Q: What does r²SCAN give for NbWMo2C2 in P21?
A: The lattice constant a is 5.244 Å, the lattice constant b is 4.784 Å, the lattice constant c is 6.106 Å, the density is 10.68 g/cm³, the mean distance to the nearest neighbour is 2.105 Å and the β of the conventional cell is 90.15 °.

Task: estimate the r²SCAN+rVV10 result for gallium at the tin position (Ga_Sn) (3-fold site) in Sn3O4 in P21/c (1 in every 12 substituted).
Answer: lattice constant a 8.040 Å, lattice constant b 4.810 Å, lattice constant c 5.762 Å, mean distance from the doped site to its 3 nearest neighbours 1.895 Å and change in volume per atom -1.726 %

Task: estimate the r²SCAN result for tin at the antimony position (Sn_Sb) in Sc2Ti2BiSb in I4mm (1 in every 5 substituted).
Answer: lattice constant a 4.083 Å, lattice constant c 15.54 Å, mean distance from the doped site to its 9 nearest neighbours 2.918 Å and change in volume per atom 0.322 %

Task: estimate the r²SCAN result for CaPd2GeSi in P4/nmm.
Answer: lattice constant a 4.233 Å and lattice constant c 10.11 Å

Q: What does r²SCAN give for tin at the arsenic position (Sn_As) in Cu3AsS2Se2 in Fmm2 (1 in every 4 substituted)?
A: The lattice constant a is 7.610 Å, the lattice constant b is 7.724 Å, the lattice constant c is 10.87 Å, the mean distance from the doped site to its 4 nearest neighbours is 2.490 Å and the change in volume per atom is 1.285 %.

Q: What does r²SCAN give for phosphorus at the carbon position (P_C) in Ta4GaAlC2 in P-6m2 (1 in every 8 substituted)?
A: The lattice constant a is 3.129 Å, the lattice constant c is 13.77 Å, the mean distance from the doped site to its 6 nearest neighbours is 2.325 Å and the change in volume per atom is 2.563 %.

Q: What does r²SCAN give for Ti5Si in Cmmm?
A: The lattice constant a is 3.908 Å, the lattice constant b is 12.97 Å and the lattice constant c is 3.814 Å.

Q: What does r²SCAN give for MgZr9In2 in P4/mmm?
A: The lattice constant a is 4.470 Å and the lattice constant c is 13.41 Å.

Q: What does r²SCAN give for Ru substituting for Mo in La2MoO6 in I41/acd (1 in 4)?
A: The lattice constant a is 5.805 Å, the lattice constant c is 32.05 Å, the mean distance from the doped site to its 4 nearest neighbours is 1.780 Å and the change in volume per atom is -0.042 %.

Q: What does r²SCAN give for a two-dimensional crystal of Hf2ZrS2Se4?
A: The lattice constant a is 3.746 Å, the lattice constant b is 19.45 Å and the height between the outermost atoms is 3.174 Å.

Q: What does r²SCAN give for PbSnS2 in R-3m?
A: The lattice constant a is 4.167 Å and the lattice constant c is 40.85 Å.

Task: estimate the r²SCAN result for Y3Co2Al9 in Immm.
Answer: lattice constant a 4.254 Å, lattice constant b 9.621 Å and lattice constant c 12.10 Å

Task: estimate the r²SCAN result for indium at the germanium position (In_Ge) in wurtzite-stannite Cu2HgGeS4 (1 in every 4 substituted).
Answer: lattice constant a 7.723 Å, lattice constant b 6.599 Å, lattice constant c 6.359 Å, mean distance from the doped site to its 4 nearest neighbours 2.456 Å and change in volume per atom 1.780 %

Q: What does GGA-PBEsol give for a (11-20) film of BaSrF2 (about 9 Å thick (on the ordered crystal's own axes))?
A: The lattice constant a is 7.058 Å, the lattice constant b is 7.599 Å, the mean distance to the nearest neighbour is 2.426 Å and the height between the outermost atoms is 6.652 Å.

Q: What does r²SCAN give for HgZn4S2Te3 in Cm?
A: The lattice constant a is 13.93 Å, the lattice constant b is 4.170 Å and the lattice constant c is 10.25 Å.

Task: estimate the GGA-PBEsol result for SrLaCoH6 in F-43m.
Answer: lattice constant a 7.270 Å, density 5.038 g/cm³, mean distance to the nearest neighbour 1.832 Å and shortest distance between two atoms 1.619 Å